formula, symmetry, method, result
TlSr2AcS4, P2/m, r2SCAN+rVV10 shifted to the HSE06 gap, "calculated E_onset − Eg 1.63 eV; lowest photon energy with direct absorption coefficient α_dir ≥ 10 μm⁻¹ 3.81 eV; α_direct at λ = 589 nm 0.00 per μm; ideal solar cell efficiency η (thickness L = 0.5 μm, direct absorption) 2.7 %"
Co2MnTe6, C2/m, r2SCAN+rVV10, Bader volume averaged over Co sites 11.9 Å^3; Bader volume averaged over Mn sites 11.9 Å^3; Bader volume averaged over Te sites 30.8 Å^3
TiTa2AlC2, P63/mmc, r2SCAN, dNN(Ta–C) 2.15 Å; dNN(Ti–C) 2.19 Å; dNN(Ta–Al) 2.85 Å
NpCm₂O₆, "P3̄m1, No. 164", r2SCAN+U, atomic volume 13 Å³ per atom
lanthanum hafnium tantalum nitride (LaHfTaN₃), "P2₁/m, No. 11", r2SCAN, real part of the dielectric function at 633 nm 4.1; imaginary part of the dielectric constant at a wavelength of 633 nm 9.5
C₁₄H₁₀Li₂O₆, "P2₁/c, No. 14", r2SCAN+rVV10, E_f -0.6 eV per atom
CoTeSe2, C2/m, r2SCAN, principal EFG component Vzz at the Se site 12.8 ×10²¹ V/m²; ηQ(Se) 0.03
barium bismuth phosphide (Ba₈BiP₄), "C2/m, No. 12", r2SCAN+rVV10, (ρλ)_max (worst transport axis) 671 ×10⁻¹⁶ Ω m²; transport spin polarisation -10 %